Calculated properties

According to r2SCAN+U, Y2Cu2O5 [Pbam] has a modulus of rigidity of 62 GPa and an elastic modulus (E) of 163 GPa.